Calculated properties

Q: What does BEEF-vdW give for substitutional bismuth on the antimony site (Bi(Sb)) (next to 4 Ga) in Ga5AlAs4Sb2 [P3m1, no. 156] (1/8 substitution) (remark: doubtful: it includes the strain energy of another functional's geometry)?
A: The substitution energy is 0.57 eV.

Q: What does DFT-HSE06 give for the (110) surface plane of CaMgAuIn [C2/m, no. 12] (d_slab = 8.2 Å)?
A: The computed bandgap energy is 0.00 eV.

Task: estimate the DFT-PBEsol result for the (110) surface plane of V3Mo [Fm-3m, no. 225] (d_slab = 8.5 Å).
Answer: work function 4.75 eV

Q: What does MS1 give for a neutral arsenic monovacancy (V(As)) (site 2 of 7) in In7AlPAs7 [Pmm2, no. 25] (32 atoms/cell) (remark: doubtful)?
A: The net spin magnetic moment per cell is 0.372 μ_B and the maximum atom-resolved spin moment is 0.039 μ_B.

Q: What does vdW-DF2 give for the (11-20) surface plane of NbV2C2 [R-3m, no. 166] (d_slab = 10.5 Å)?
A: The work function is 4.19 eV.

Q: What does MACE-MPA-0 (machine-learned potential) give for substitutional nitrogen on the tin site (N(Sn)) (next to 2 Si and 2 Sn) in SiSn [P1, no. 1] (1/16 substitution)?
A: The substitution energy is 0.05 eV.

Task: estimate the DFT-r2SCAN result for the (10-10) surface plane of Mg3Y3Pt2Al [P-62m, no. 189] (d_slab = 6.4 Å).
Answer: specific surface energy 1.27 J m-2

Q: What does PBEsol+D3(BJ) give for a neutral antimony monovacancy (V(Sb)) in double perovskite Ba2LuSbO6 (40-atom cell, μ_i = μ_i(pure element)) (remark: doubtful: it includes the strain energy of another functional's geometry)?
A: The energy of formation is 13.69 eV.